First-principles data

| Compound | Space group | Theory | Result |
|---|---|---|---|
| Ba5In2Ge | I4/mcm, No. 140 | r2SCAN meta-GGA | average volume of barium atoms by Bader partitioning 36.6 Å³; average volume of indium atoms by Bader partitioning 48.6 Å³; average volume of germanium atoms by Bader partitioning 59.6 Å³ |
| C12H22N10O8 | P-1, No. 2 | r²SCAN+rVV10 | average volume of carbon atoms by Bader partitioning 8.3 Å³; average volume of hydrogen atoms by Bader partitioning 4.4 Å³; average volume of oxygen atoms by Bader partitioning 16.7 Å³; average volume of nitrogen atoms by Bader partitioning 10.7 Å³ |
| Cu2PtSn | Pmmn, No. 59 | r2SCAN meta-GGA | average volume of copper atoms by Bader partitioning 11.8 Å³; average volume of platinum atoms by Bader partitioning 19.8 Å³; average volume of tin atoms by Bader partitioning 15.9 Å³ |
| NaLiPbCl4 | Imma, No. 74 | r²SCAN+rVV10 | average volume of sodium atoms by Bader partitioning 9.1 Å³; average volume of lithium atoms by Bader partitioning 3.9 Å³; average volume of lead atoms by Bader partitioning 23.6 Å³; average volume of chlorine atoms by Bader partitioning 35.3 Å³ |
| Ca3Zn9Al2 | Immm, No. 71 | r2SCAN meta-GGA | average volume of calcium atoms by Bader partitioning 13.8 Å³; average volume of zinc atoms by Bader partitioning 20.3 Å³; average volume of aluminum atoms by Bader partitioning 15.7 Å³ |
| K4Pa3UTe8 | R-3m, No. 166 | r²SCAN+rVV10 | average volume of potassium atoms by Bader partitioning 22.0 Å³; average volume of protactinium atoms by Bader partitioning 24.8 Å³; average volume of uranium atoms by Bader partitioning 24.4 Å³; average volume of tellurium atoms by Bader partitioning 47.6 Å³ |
| Mg2Zr | C2/m, No. 12 | r2SCAN meta-GGA | average volume of magnesium atoms by Bader partitioning 15.5 Å³; average volume of zirconium atoms by Bader partitioning 36.1 Å³ |
| YO | R-3m | r2SCAN meta-GGA | average volume of yttrium atoms by Bader partitioning 20.1 Å³; average volume of oxygen atoms by Bader partitioning 16.0 Å³ |
| V6Zn | R-3 | r2SCAN meta-GGA | average volume of vanadium atoms by Bader partitioning 13.1 Å³; average volume of zinc atoms by Bader partitioning 16.1 Å³ |
| YCu3Te3 | Pnnm, No. 58 | r2SCAN meta-GGA | average volume of yttrium atoms by Bader partitioning 15.5 Å³; average volume of copper atoms by Bader partitioning 16.1 Å³; average volume of tellurium atoms by Bader partitioning 35.0 Å³ |
| Ca3Pd8Ga | R3m, No. 160 | r2SCAN meta-GGA | average volume of calcium atoms by Bader partitioning 13.3 Å³; average volume of palladium atoms by Bader partitioning 20.2 Å³; average volume of gallium atoms by Bader partitioning 18.8 Å³ |
| BaZn4Ge3 | P4/mmm, No. 123 | r2SCAN meta-GGA | average volume of barium atoms by Bader partitioning 25.0 Å³; average volume of zinc atoms by Bader partitioning 16.4 Å³; average volume of germanium atoms by Bader partitioning 23.2 Å³ |
| ordered Rb3As0.5P0.5 | P-6m2, No. 187 | r²SCAN+rVV10 | average volume of rubidium atoms by Bader partitioning 34.1 Å³; average volume of arsenic atoms by Bader partitioning 61.3 Å³; average volume of phosphorus atoms by Bader partitioning 58.6 Å³ |
| CaCu5Ga7 | Imm2, No. 44 | r2SCAN meta-GGA | average volume of calcium atoms by Bader partitioning 13.0 Å³; average volume of copper atoms by Bader partitioning 13.6 Å³; average volume of gallium atoms by Bader partitioning 16.0 Å³ |
| Zr3PdIn4 | P4/mmm | r2SCAN meta-GGA | average volume of zirconium atoms by Bader partitioning 18.5 Å³; average volume of palladium atoms by Bader partitioning 18.7 Å³; average volume of indium atoms by Bader partitioning 23.1 Å³ |
| Ca3NbO6 | P21/c, No. 14 | r2SCAN meta-GGA | average volume of calcium atoms by Bader partitioning 11.7 Å³; average volume of niobium atoms by Bader partitioning 8.8 Å³; average volume of oxygen atoms by Bader partitioning 14.8 Å³ |
| ScMgSn2 | P4/mmm | r2SCAN meta-GGA | average volume of scandium atoms by Bader partitioning 13.4 Å³; average volume of magnesium atoms by Bader partitioning 7.5 Å³; average volume of tin atoms by Bader partitioning 34.9 Å³ |
| Rh5AuZn6 | Immm, No. 71 | r2SCAN meta-GGA | average volume of rhodium atoms by Bader partitioning 16.3 Å³; average volume of gold atoms by Bader partitioning 18.3 Å³; average volume of zinc atoms by Bader partitioning 10.5 Å³ |
| Lu2TiO5 | C2/c, No. 15 | r2SCAN meta-GGA | average volume of lutetium atoms by Bader partitioning 12.2 Å³; average volume of titanium atoms by Bader partitioning 6.9 Å³; average volume of oxygen atoms by Bader partitioning 13.8 Å³ |
| Y3NbPd12 | P4/mmm, No. 123 | r2SCAN meta-GGA | average volume of yttrium atoms by Bader partitioning 13.1 Å³; average volume of niobium atoms by Bader partitioning 12.9 Å³; average volume of palladium atoms by Bader partitioning 17.8 Å³ |
| Sr2Pt4GaGe3 | P-4m2 | r2SCAN meta-GGA | average volume of strontium atoms by Bader partitioning 17.6 Å³; average volume of platinum atoms by Bader partitioning 24.4 Å³; average volume of gallium atoms by Bader partitioning 14.7 Å³; average volume of germanium atoms by Bader partitioning 16.4 Å³ |
| LiBH3 | C2/m, No. 12 | r2SCAN meta-GGA | average volume of lithium atoms by Bader partitioning 3.5 Å³; average volume of boron atoms by Bader partitioning 5.7 Å³; average volume of hydrogen atoms by Bader partitioning 9.0 Å³ |
| LaIrI | P-3m1 | r²SCAN+rVV10 | average volume of lanthanum atoms by Bader partitioning 22.1 Å³; average volume of iridium atoms by Bader partitioning 24.1 Å³; average volume of iodine atoms by Bader partitioning 48.9 Å³ |
| Na4MnPu3Se8 | R-3m, No. 166 | r²SCAN+rVV10 | average volume of sodium atoms by Bader partitioning 9.5 Å³; average volume of manganese atoms by Bader partitioning 13.3 Å³; average volume of plutonium atoms by Bader partitioning 20.7 Å³; average volume of selenium atoms by Bader partitioning 36.1 Å³ |
| Pd5BiSe2 | I4/mmm, No. 139 | r²SCAN+rVV10 | average volume of palladium atoms by Bader partitioning 17.3 Å³; average volume of bismuth atoms by Bader partitioning 18.6 Å³; average volume of selenium atoms by Bader partitioning 23.0 Å³ |
| PbMgTeO6 | P-31c, No. 163 | r2SCAN meta-GGA | average volume of lead atoms by Bader partitioning 14.0 Å³; average volume of magnesium atoms by Bader partitioning 4.4 Å³; average volume of tellurium atoms by Bader partitioning 8.4 Å³; average volume of oxygen atoms by Bader partitioning 13.2 Å³ |
| ordered AuIn0.5Al0.5 | R-3m, No. 166 | r2SCAN meta-GGA | average volume of gold atoms by Bader partitioning 25.4 Å³; average volume of indium atoms by Bader partitioning 19.5 Å³; average volume of aluminum atoms by Bader partitioning 6.8 Å³ |
| ZnZrNb2O8 | P2, No. 3 | r2SCAN meta-GGA | average volume of zinc atoms by Bader partitioning 9.1 Å³; average volume of zirconium atoms by Bader partitioning 10.1 Å³; average volume of niobium atoms by Bader partitioning 9.1 Å³; average volume of oxygen atoms by Bader partitioning 12.8 Å³ |
| LaAg2F6 | C2/m, No. 12 | r2SCAN meta-GGA | average volume of silver atoms by Bader partitioning 16.0 Å³; average volume of lanthanum atoms by Bader partitioning 18.0 Å³; average volume of fluorine atoms by Bader partitioning 13.5 Å³ |
| La3PuO6 | R-3, No. 148 | r²SCAN+U | average volume of lanthanum atoms by Bader partitioning 20.2 Å³; average volume of plutonium atoms by Bader partitioning 18.9 Å³; average volume of oxygen atoms by Bader partitioning 16.9 Å³ |
| Rb5PuO4 | P-1, No. 2 | r²SCAN+rVV10 | average volume of rubidium atoms by Bader partitioning 34.9 Å³; average volume of plutonium atoms by Bader partitioning 17.2 Å³; average volume of oxygen atoms by Bader partitioning 17.6 Å³ |
| HfCo4Al8 | I4/mmm, No. 139 | r2SCAN meta-GGA | average volume of hafnium atoms by Bader partitioning 15.0 Å³; average volume of cobalt atoms by Bader partitioning 22.1 Å³; average volume of aluminum atoms by Bader partitioning 8.9 Å³ |